zb-GaN with 2.08% As on the anion sublattice (variable-cell relaxation to zero stress, Ga₄₈N₄₇As supercell) was studied in r2SCAN+rVV10 (remark: not checked against measurements), where its energy relative to the wurtzite-type (B4) structure equals 10.6 meV per formula unit. The Sc_Zr–V_O center in m-zirconium(IV) oxide (charge +2, spin 1/2, on the O site with 3 Zr at a mean 2.09 Å, about C1 symmetry, nucleus: Zr with 7 O at 2.04 to 2.28 Å, 4.66 Å from the atom with the most spin) was studied in DD-PBE0 on HSE06 geometries, where its ⁹¹Zr nuclear quadrupole coupling constant (NQCC) equals -25.3 MHz and its Voronoi atomic spin population ρ equals 0.002 electrons. Within r2SCAN+rVV10, vacancy-compensated Ga-doped ZrO₂ (monoclinic, P21/c) with 6.25% Ga on cation sites and 1.56% vacancies on O sites (coherent with the (001) plane of the polar phase at +3% biaxial strain, in its own most stable orientation, one SQS supercell (Zr₃₀Ga₂O₆₃)) (remark: not checked against measurements) is found to have a calculated band gap Eg (counting any defect levels) of 4.2 eV. An In atom (with a share of the trapped electrons; neighbours O at 2.12, 2.18, 2.26 and 2.45 Å; nearest metal Ga at 3.10 Å; 1.76 Å from the defect) at an O vacancy (charge 0; the missing O was bonded to 2 In and 1 Ga; nearest metals In at 1.5 Å, In at 1.8 Å, Ga at 2.2 Å, In at 3.6 Å and Ga at 3.7 Å) in amorphous 3:2:1 indium-gallium-zinc oxide was studied in HSE06 on r2SCAN geometries (remark: such values missed their lab check, which had only other elements; a learned potential made the glass; the structure isn't a minimum in HSE06), where its C_Q(¹¹⁵In) equals 240 MHz and its quadrupolar asymmetry parameter ηQ equals 0.38. B on Al's site next to Zr on Al's site in wurtzite AlN (P63mc) (charge 0, spin 1/2, about C1 symmetry, nucleus: N with 4 Al at 1.90 to 1.92 Å, 3.5 Å from the atom with the most spin) was studied in r2SCAN on HSE06 geometries (remark: in a test radical the isotropic part was over 25% off the all-electron value), where its isotropic ¹⁴N hfcc equals 8.74 MHz and its nitrogen-14 anisotropic hyperfine parameter (A∥ − a)/2 equals 0.64 MHz. Within r2SCAN+rVV10 with HSE06 band edges, interstitial O in Al4Sb3As (P-43m) (an ordered alloy) (remark: not converged with the cell's size; a lower state may be missing; spin-orbit coupling matters here, and is left out; a charge may not be stable) is found to have a (-/0) defect level above the top of the valence band of 0.55 eV, a (-/0) defect level below the bottom of the conduction band of 0.87 eV, a (2-/-) defect level above the top of the valence band of 0.62 eV and a (2-/-) defect level below the bottom of the conduction band of 0.80 eV. Within PBEsol (partly with r2SCAN force constants) + T-matrix and Boltzmann transport, Sn on In's site in ZnInGaO4 (R3m) (ordered model, charge +1, no free-carrier scattering, 1e20 defects/cm³) (remark: the same calculation in r2SCAN missed its lab check on dopants that give free carriers; the defect's scattering is probably a little low; the real, disordered material conducts heat much less well) is found to have a lattice contribution to the thermal conductivity in the c direction at 300 K of 16.4 W/(m·K). An ordered monolayer of the carboxylic acid C5H10O2 (R-COOH → RCOO* + H*, R = butyl, H* on a surface anion) on bare tetragonal SrTiO3(001), SrO-ended (areal density 3.3 nm⁻², 1-molecule supercell) was studied in rev-vdW-DF2 (remark: not checked against measurements), where its monolayer formation energy per molecule from the uncoated substrate and the vapor (negative values favorable) equals -2.48 eV and its area-normalized reaction energy with respect to the uncoated substrate and the vapor (negative values favorable) equals -8.2 eV/nm².